DFT results

BaAl2Si2 (I4/mmm) | DFT (r2SCAN) | mass density 3.68 g/cm³ | E_coh 3.95 eV per atom | density of states at the Fermi level 0.294 per eV per atom
Cr3Ir4O14 (P4_2/mnm) | a learned potential, quasi-harmonic to first order, on a structure that the potential relaxed and DFT didn't | MLIP-predicted c-axis CTE at 300 K 2.4 10⁻⁶/K
BiIrS (P213) | r2SCAN+D4 | formation energy -0.37 eV per atom
TlPbF3 (Pnma) | r2SCAN+rVV10 | volume per atom 18.5 Å³ per atom